Calculated properties

H/Ge₁Si₁/H (strain ε = −1%, electron density ns = 1.5×10¹³ cm⁻²) by Quantum ESPRESSO (PBE, charged gate) → Stark shift of the gap 62 meV